tetragonal strontium nickel molybdate, In incorporated on the Ni sublattice (InNi), 1/4 substitution / rev-vdW-DF2 (remark: doubtful: it includes the strain energy of another functional's geometry) / energy of substitution: -0.81 eV
InGa3AlSb5 (Cm), Te substituting for Sb (next to 1 Ga and 3 In), 1 in 15 / SevenNet-l3i5 (machine-learned potential) / energy of substitution: -0.47 eV
Cu2InScO4 (P2/m, #10), Si incorporated on the In sublattice (SiIn), 1/4 substitution / DFT (PBE) (remark: doubtful: it includes the strain energy of another functional's geometry) / energy of substitution: -1.12 eV
GeSi5 (Cm, #8), P incorporated on the Si sublattice (PSi) (site 1 of 10), 1/30 substitution / LAK (remark: doubtful: it includes the strain energy of another functional's geometry) / energy of substitution: 0.40 eV